RPBE gives interstitial O next to a vacancy of Al in Al2Ti (space group Cmmm) (vacancy on the 2d Al site, with the a axis shorter than b) (remark: not checked against measurements) a formation energy relative to that of O's most stable site (extreme Al-rich limit, where a native defect costs no energy) of 1.15 eV, a formation energy relative to that of O's most stable site (extreme Ti-rich limit, where a native defect costs no energy) of 0.45 eV and a formation energy relative to that of O's most stable site (chemical potentials midway between their two extremes) of 0.80 eV. RPBE+D4 predicts that O diffusion along the coherent interface of Cu(111) with two sheets of h-BN (commensurate 1:1 interface supercell, rotated 0°, BN strained 0.7%/0.7%) (remark: the same calculation in r2SCAN missed its lab check; an idealized interface) has an energy of the substitutional O above the most stable state of O there of 1.29 eV and an energy of the interstitial O above the most stable state of O there of 0.00 eV. HSE06 ΔSCF predicts that an added O atom (bonded to 2 Si at 1.60 to 1.62 Å with an angle of 125°; 0.7 Å into the amorphous SiO2 from the interface) at a Si dangling bond (backed by two N and one O) with added O (charge -1; 0.1 Å into the amorphous Si3N4 from the interface) in a stack of SiO2-covered Si3N4 (remark: atoms' shifts narrowly missed their lab check; one small model of the interface; a lower structure may be missing) has a core-level O 1s binding-energy shift (relative to the mean line inside the amorphous SiO2 without the defect) of -0.84 eV. r2SCAN+rVV10 gives the reaction O-H* + O-Sn(iPr)(NMe2)2* → (O)2Sn(iPr)(NMe2)* + HNMe2 (later ligand exchange; following O-H* + Sn(iPr)(NMe2)3 → O-Sn(iPr)(NMe2)2* + HNMe2; the grafted Sn is bonded to one O of the surface) on OH-functionalized amorphous SiO2 (4.1 groups/nm²) (1.45 nm² supercell) (remark: may be largely strain; one patch of a glass that a learned potential made) a highest occupied level of the slab (after the step, with any gaseous product gone, relative to vacuum) of -5.41 eV, a lowest unoccupied level of the slab (after the step, with any gaseous product gone, relative to vacuum) of -2.03 eV and a change in the cell's outward dipole (after the step, with any gaseous product gone, from the surface before the step) of -0.44 e Å. ωB97X-D3(BJ) gives the protonolysis reaction SnClI(g) + HI(g) → SnI2(g) + HCl(g) a Sn-Cl distance (reacting bond in the first reactant) of 2.35 Å, a Sn-Cl Mayer bond order (reacting bond in the first reactant) of 1.01, a Hirshfeld charge on the Sn in the first reactant of 0.42 e, a H-I distance (reacting bond in the second reactant) of 1.61 Å and a H-I Mayer bond order (reacting bond in the second reactant) of 0.99. RPBE//rev-vdW-DF2 gives PtCl2(CO)2 adsorbed on Si-terminated PtSi(011) (axes b < a < c) precovered with 3.8 N(CH3)2 per nm² (1.58 nm² cell) (remark: the same calculation in rev-vdW-DF2 missed its lab check on clean surfaces; an adsorbed state may be short-lived; it may split as it lands) an adsorption energy (negative if bound) of 1.10 eV. RPBE gives H diffusing through the bulk of bcc W (remark: the same calculation in r2SCAN missed its lab check) an activation energy including any defect formation of 0.20 eV. r2SCAN+rVV10//rev-vdW-DF2 gives the reaction Ti(CH3)2Cp2* + H* → Ti(CH3)Cp2* + CH4* on Si-terminated C49-TiSi2(021) (axes a < c < b) (remark: this method puts whole depositions too far uphill) a reaction energy (each species adsorbed separately) of -0.11 eV. DD-PBE0 on HSE06 geometries predicts that a substitutional manganese impurity at the zirconium site (Mn(Zr)) in monoclinic ZrO2 (charge +1, spin 2, about C1 symmetry, nucleus: O with 3 Zr at 2.05 to 2.19 Å, 4.1 Å from the atom with the most spin) has an isotropic ¹⁷O hyperfine coupling a of -1.54 MHz, an axial ¹⁷O hyperfine coupling b (A∥ = a + 2b) of -1.63 MHz, a quadrupole coupling eQVzz/h of ¹⁷O of 0.97 MHz and a net spin on the atom (in its Voronoi cell) of 0.034 electrons. HSE06 hybrid DFT gives the O-site F dopant in amorphous InGaZnO (In/Ga/Zn = 3/1/2) (O site, first coordination shell in the undefected structure: 3 In at 2.07, 2.13, 2.15 Å) (remark: a learned potential made the glass; not checked against measurements; one site in one model; includes a lasting rearrangement of the glass) a Fermi level, counted upwards from the conduction band minimum, at which the ion takes two electrons and parts into a neutral O vacancy and a distant ion (charge +1) of 0.97 eV. HSE06 hybrid DFT predicts that a Si dangling bond (backed by two N and one O) with added O near the interface of Si4O5N2 on Si(001) (depth in a-Si4O5N2 = 4.1 Å, relative to interface 1) (remark: one site in one model; the site was built around H, so may be tight; a lower structure may be missing; the passivant also bonds to other atoms; its rebonding leaves an atom further out short of a bond; not checked against measurements) has a passivation reaction energy (negative if exothermic) exchanging atoms with O2 molecules (Fermi level at mid-gap of Si) of -3.66 eV and a passivation reaction energy (negative if exothermic) from H2O, releasing H2 (Fermi level at mid-gap of Si) of -1.05 eV. r2SCAN meta-GGA gives Bi segregated to the coincidence interface between Mo(110) and body-centered cubic Ta(110) (area per solute 0.63 nm², surface cell ratio 9:8, relative rotation 19.5°, residual Ta strain 1.1% / 1.1%) (remark: not checked against measurements; an idealized interface, with no sites tried inside the Ta; an atom of the conductor has entered the other material) a segregation energy from a substitutional site in bulk Mo (negative if bound) (most stable site) of -0.30 eV. r2SCAN meta-GGA predicts that a Zn atom (bonded to 3 O; to 4 O without the defect; 1.98 Å from the defect) at an O vacancy holding one H (charge -1; as H on metal; the missing O was bonded to 1 In and 3 Zn; nearest metals In at 1.6 Å, Zn at 2.0 Å, Zn at 2.0 Å, Zn at 2.2 Å and Zn at 3.1 Å) in amorphous In-Ga-Zn oxide (In:Ga:Zn = 2:1:3) (remark: such values missed their lab check; a learned potential made the glass; it may ionize in a larger cell; metals trap two of the electrons, and in HSE06 such forms are almost never as stable as charge +1) has a quadrupole coupling C_Q of ⁶⁷Zn of -11.8 MHz and a field-gradient asymmetry η of 0.76. rev-vdW-DF2 gives AlCl3 adsorbed on Al-terminated θ-CuAl2(001) precovered with 2.2 acac per nm² (1.83 nm² cell, acac: acetylacetonate) (remark: the surface itself rearranges; the layer rearranges into a lower form than its reference) a shortest bond from adsorbate Al to surface Al of 2.58 Å, a shortest bond from adsorbate Cl to surface Al of 2.43 Å and a longest Al-Cl bond length within the adsorbate of 2.34 Å. B3LYP-D4/C-PCM predicts that aqueous-phase Si–Si bond scission in the Si(SiH3)3-SiH3 cluster model of Si through acid hydrolysis by H3O⁺ (3 extra explicit H2O, [etchant] = 1 M, dissociative mechanism) (remark: this method missed its lab check; probably too high, as the hydronium must stay beside the bond) has a Gibbs energy rise at 25 °C (between the two points that set ωB97M-V's barrier) of 211.5 kJ/mol. transition-state theory with Eckart tunneling on ωB97M-V//ωB97X-D3(BJ) predicts that the gas-phase ligand-exchange reaction RhCl(CO)2 + GeH4 → RhH(CO)2 + GeH3Cl (remark: not checked against measurements; overstated, as the saddle lies below the reactants) has a log10 of the reaction probability per collision (100 °C, high-pressure limit) of -1.0, a log10 of the reaction probability per collision (200 °C, high-pressure limit) of -1.1, a log10 of the reaction probability per collision (300 °C, high-pressure limit) of -1.5 and a log10 of the reaction probability per collision (400 °C, high-pressure limit) of -1.8. GGA-PBEsol predicts that a single Zn adatom on bare Ge(100), with buckled dimers (p(2×2)) (unreacted with the surface) (remark: the same calculation in r2SCAN+rVV10 missed its lab check) has a binding energy against the free atom (positive if bound) of 1.07 eV. r2SCAN meta-GGA predicts that decohesion between adjacent (001) planes in ZrAl3 (space group I4/mmm) (DO₂₃ type, interplanar spacing at the cut 2.14 Å, one surface with 1 Al/cell in the top layer, the other with 2 Al/cell) (remark: r2SCAN probably overstates the clean faces' magnetism) has a rigid separation energy (at a rigid opening of 0.15 Å) of 0.077 J/m², a rigid separation energy (at a rigid opening of 0.3 Å) of 0.272 J/m², a rigid separation energy (at a rigid opening of 0.45 Å) of 0.540 J/m², a rigid separation energy (at a rigid opening of 0.6 Å) of 0.845 J/m², a rigid separation energy (at a rigid opening of 0.67 Å) of 0.992 J/m² and a rigid separation energy (at a rigid opening of 0.8 Å) of 1.265 J/m². LAK on r2SCAN geometries predicts that an O atom (bonded to 3 Ga at 1.86 to 1.96 Å) (the higher in coupling of 2 such) in amorphous indium-gallium oxide (1:5 In:Ga) (quenched, defect-free, sample ID 7) (remark: such values missed their lab check; a learned potential made the glass) has a quadrupole coupling C_Q of ¹⁷O of 6.08 MHz. HSE06 hybrid DFT gives the silicon-magnesium pair (Si(N)–Mg(Si)) in β-Si3N4 (charge -2, spin 1/2, on the N site with 3 Si at a mean 1.74 Å, about Cs symmetry, nucleus: N with 3 Si at 1.69 to 1.78 Å, 2.83 Å from the atom with the most spin, mean of 2 alike) a net p spin on the atom (in its PAW sphere) of 0.034 electrons. transition-state theory on r2SCAN+rVV10 gives a single Ag adatom at an A step (with a square microfacet) of Os(0001) (remark: this method missed its lab check on barriers; only a scale, as the barrier is under 3 kT) a rate per path of hopping on the terrace (250 °C) of 1.3e+11 s⁻¹ and a rate per path of hopping on the terrace (400 °C) of 2.1e+11 s⁻¹. TASK gives Ge on Si's site near the interface of SiO2 on Si0.75Ge0.25(001) strained to Si (distance to interface 2 = 5.5 Å, in a-SiO2, O coordination number 4) (remark: one site in one model; shallow levels aren't counted) a stable charge across the gap of Si0.75Ge0.25 of 0.00 e. PBEsol ΔSCF on r2SCAN+rVV10 geometries predicts that a Sb atom (in C4H12N2Sb; bonded to 2 N, and to Si of the surface) of the adsorbed product of the step Si-H* + Sb(NMe2)3 → Si-Sb(NMe2)2* + HNMe2 on H-terminated Si(100)-(2×1) (one H per dimer atom) (surface concentration Γ = 0.85 nm⁻²) (remark: not checked against measurements; the product may have lower forms; less sure, as electrons probably drifted into a level that the hole pulls down) has a core-level Sb 3d5/2 binding-energy shift (relative to Sb bonded to 3 N in gaseous Sb(NMe2)3) of -1.37 eV. ωB97M-V/SMD//B3LYP-D4 gives the aqueous oxidation of the Si-H bond of Si-H at a corner of a ten-atom cage cut from silicon and capped with H, as on a (111) face (a cluster model of silicon) by peracetic acid (1 M etchant, 3 extra explicit solvent waters, competing path to the lowest found, oxidation in multiple steps) (remark: this method missed its lab check) a Gibbs energy barrier at 25 °C (largest rise from the reactants or any minimum reached first) of 141.0 kJ/mol. r2SCAN meta-GGA gives the V_Mo–S complex in MoN (space group Pnma) (S with 5 Mo and 4 N neighbors, host N shifted to off-lattice positions) a shortest S-Mo distance of 2.30 Å, a shortest S-N distance of 2.74 Å, a distance of S from the nearest ideal N site (a vacated one) of 0.25 Å and a distance of S from the nearest vacated Mo site of 1.9 Å. LAK on r2SCAN geometries gives an O atom (bonded to 3 In at 2.03 to 2.10 Å) in amorphous indium-gallium oxide (1:1 In:Ga) (quenched, defect-free, sample ID 7) (remark: such values missed their lab check; a learned potential made the glass) a quadrupole coupling C_Q of ¹⁷O of 4.14 MHz. r2SCAN meta-GGA gives H interstitial in an amorphous In-Si mixed oxide (In:Si = 14:1 by moles of metal) (charge state q = +1, hydroxyl with r(O–In) = 2.17, 2.17, 2.19 Å and r(H···O) = 1.53 Å to the next O) (remark: a learned potential made the glass; this method's wavenumbers just missed their lab check) a harmonic O-H stretch wavenumber of 2802 cm-1, a O-H bond length of 1.012 Å and a Bader charge of H of 0.65 e. LAK on r2SCAN geometries gives an In atom (bonded to 5 O; to 6 O without the defect; 2.65 Å from the defect) at an O vacancy (charge 0; the missing O was bonded to 2 In and 2 Ga; nearest metals Ga at 1.6 Å, Ga at 1.7 Å, In at 2.6 Å, In at 2.8 Å and Ga at 3.4 Å) in amorphous In-Ga oxide (In:Ga = 2:1) (remark: such values missed their lab check, which had only other elements; a learned potential made the glass; includes a lasting rearrangement of the glass) a quadrupole coupling C_Q of ¹¹⁵In of 210 MHz. r2SCAN meta-GGA predicts that a single interstitial Co atom in a-Zn2SiO4 (in charge state +2, E_F = (E_VBM + E_CBM)/2, averaged over the most favourable site per cell) (remark: not checked against measurements; a learned potential made the glass) has a solution energy (against bulk Co) of -0.59 eV and a solution energy (against a free Co atom) of -5.22 eV. r2SCAN ΔSCF gives a Ga atom (with a share of the trapped electrons; neighbours O at 1.85, 1.89 and 1.94 Å; nearest metal Ga at 2.42 Å; 1.59 Å from the defect) at an O vacancy holding one H (charge -1; as H on metal; the missing O was bonded to 2 Ga and 1 Zn; nearest metals Ga at 1.6 Å, Ga at 1.6 Å, Zn at 2.3 Å, Ga at 2.9 Å and Ga at 3.1 Å) in amorphous Ga-Zn oxide (Ga:Zn = 5:1) (remark: not checked against measurements; a learned potential made the glass; metals trap two of the electrons; without the cell's charged background, about 0.2 eV higher per unit of positive charge) a core-level Ga 2p binding-energy shift (relative to its element's mean in the defect-free film) of -0.38 eV. r2SCAN meta-GGA predicts that the vacancy-hafnium pair (V(Ga)–Hf(In)) in InGaZnO4 (space group P2/m) (cation-ordered structure, In site coordinated by 6 O, average distance 2.19 Å, total magnetic moment 3 μB for q = +3 and 2 μB for q = +2) (remark: the same atoms are lower as another defect; the spin is unsure; one charge would lose its carrier to a band; one vibration describes it poorly; such values missed their lab check) has a Huang Rhys factor (charge +3, from the geometry of charge +2) of 21, an effective phonon energy (charge +3, along the +3/+2 configuration coordinate) of 19 meV and an effective phonon energy (charge +2, along the +3/+2 configuration coordinate) of 18 meV. r2SCAN meta-GGA gives interstitial Ar in Ni2Si (space group Pnma) (Ar takes a site of Si and pushes that atom out, under 1 bar of Ar, if no compound forms) (remark: not checked against measurements; the whole cell distorts with the interstitial, so it may depend much on the cell's size; the small cell strains the interstitial, raising its energy) a log10 of the solubility in Ar atoms per host atom (100 °C) of -157.7, a log10 of the solubility in Ar atoms per host atom (400 °C) of -90.4 and a log10 of the solubility in Ar atoms per host atom (800 °C) of -59.2.